Crystal; Space group; Functional; Remark; Result
YInSe2; R-3m, no. 166; AK13; -; hole mass (harmonic mean over directions) 0.248 m_e
Cs2AuI; Fm-3m, no. 225; r²SCAN; -; hole mass (harmonic mean over directions) 1.177 m_e
HfZr2Ru3Fe3Si3; Imm2, no. 44; HISS; -; "hole mass (harmonic mean over directions) 0.286 m_e; shear modulus (Hill average) 145.5 GPa; Young's modulus (Hill average) 363.1 GPa; highest zone-centre vibration of the computed cell 363.4 cm⁻¹; energy of mixing from ZrRuFeSi and HfRuFeSi in the F-43m structure -0.105 meV/atom; Poisson's ratio (Hill average) 0.248"
Zn2GaBiO6; R3, no. 146; LDA; doubtful; hole mass (harmonic mean over directions) 2.317 m_e
BaSrCu2S2F2; P4mm, no. 99; r²SCAN; doubtful; hole mass (harmonic mean over directions) 1.044 m_e
Mg3GeS4; I-42m, no. 121; r²SCAN; -; hole mass (harmonic mean over directions) 0.904 m_e
BeCd4Se5; R3m; r²SCAN; -; hole mass (harmonic mean over directions) 0.302 m_e
ordered BaS0.25Se0.75; P4/mmm, no. 123; GGA-PBEsol; -; "hole mass (harmonic mean over directions) 0.488 m_e; shear modulus (Hill average) 23.50 GPa; Young's modulus (Hill average) 59.32 GPa; elastic constant C11 71.09 GPa; elastic constant C12 38.97 GPa"
K2Al2SeS3; P1, no. 1; GGA-PBEsol; doubtful; hole mass (harmonic mean over directions) 2.551 m_e
Na6OTe2; Fm-3m, no. 225; r²SCAN; doubtful; hole mass (harmonic mean over directions) 1.502 m_e
Ba3SrAsSe2I; Pm, no. 6; GGA-PBEsol; doubtful: the gap is so narrow that the bands may be inverted; hole mass (harmonic mean over directions) 0.370 m_e
LaLiSTe; R-3m, no. 166; GGA-PBEsol; -; "hole mass (harmonic mean over directions) 0.867 m_e; shear modulus (Hill average) 20.11 GPa; Young's modulus (Hill average) 52.52 GPa; elastic constant C11 73.27 GPa; elastic constant C12 38.30 GPa"
Ba5SrS2Se4; C2/m, no. 12; GGA-PBEsol; -; "hole mass (harmonic mean over directions) 0.527 m_e; shear modulus (Hill average) 24.56 GPa; Young's modulus (Hill average) 61.86 GPa; highest zone-centre vibration of the computed cell 208.8 cm⁻¹; energy of mixing from Ba3SSe2 and Sr3SSe2 in the P-3m1 structure 6.579 meV/atom; Poisson's ratio (Hill average) 0.259"
ordered Cs0.8K0.2H; R-3m, no. 166; GGA-PBEsol; -; "hole mass (harmonic mean over directions) 0.654 m_e; shear modulus (Hill average) 7.69 GPa; Young's modulus (Hill average) 18.60 GPa; elastic constant C11 19.52 GPa; elastic constant C12 5.49 GPa"
Ca4BiSe2I; I4/mmm, no. 139; HLE16; -; hole mass (harmonic mean over directions) 0.542 m_e
SrMg2As2O8; R-3, no. 148; r²SCAN; -; hole mass (harmonic mean over directions) 3.066 m_e
SrPbBr4; P4/mmm, no. 123; MS1; doubtful; hole mass (harmonic mean over directions) 1.271 m_e
Si2GeSSe5; P3m1, no. 156; r2SCAN+rVV10; -; hole mass (harmonic mean over directions) 0.392 m_e
Al4PAs2Sb; P-4m2; MS1; doubtful; hole mass (harmonic mean over directions) 0.301 m_e
LaSb2O4Cl; P4/mmm, no. 123; SCAN+rVV10; -; hole mass (harmonic mean over directions) 0.781 m_e
SrCaAuSb; F-43m, no. 216; WC; -; hole mass (harmonic mean over directions) 0.117 m_e
Pb2TiHfO6; P4mm, no. 99; WC; -; hole mass (harmonic mean over directions) 0.524 m_e
K2Sn2TeSe5; P1; AK13; doubtful; hole mass (harmonic mean over directions) 2.071 m_e
scandium oxysulphide (Sc2O2S); P-3m1, no. 164; vdW-DF-cx; -; hole mass (harmonic mean over directions) 0.698 m_e
ZnGa2SeS3; Cm, no. 8; HISS+SOC; -; "hole mass (harmonic mean over directions) 0.459 m_e; shear modulus (Hill average) 32.27 GPa; Young's modulus (Hill average) 80.49 GPa; highest zone-centre vibration of the computed cell 370.9 cm⁻¹; energy of mixing from ZnGa2Se4 and ZnGa2S4 in the I-42m structure 4.604 meV/atom; Poisson's ratio (Hill average) 0.247"
TiIrCdAl; F-43m, no. 216; r2SCAN+D3(BJ)-ATM; -; hole mass (harmonic mean over directions) 0.700 m_e
Sc4Al3GaO12; P-1, no. 2; r²SCAN; -; hole mass (harmonic mean over directions) 1.190 m_e
AgHgPTe4; Pc, no. 7; LDA; -; hole mass (harmonic mean over directions) 0.129 m_e
SrAgAsO4; Cmcm; GGA-PBEsol; -; "hole mass (harmonic mean over directions) 1.441 m_e; shear modulus (Hill average) 24.57 GPa; Young's modulus (Hill average) 67.32 GPa; Poisson's ratio (Hill average) 0.370; longitudinal speed of sound in a polycrystal 4.738 km/s"
AlSiO3; P-31m, no. 162; GGA-PBEsol; -; "hole mass (harmonic mean over directions) 0.815 m_e; shear modulus (Hill average) 89.02 GPa; Young's modulus (Hill average) 224.5 GPa; elastic constant C11 358.0 GPa; elastic constant C12 95.82 GPa"
CdHgBe2Te4; P3m1, no. 156; r²SCAN; -; hole mass (harmonic mean over directions) 0.251 m_e
BeZn4Te5; R3m, no. 160; r²SCAN; -; hole mass (harmonic mean over directions) 0.261 m_e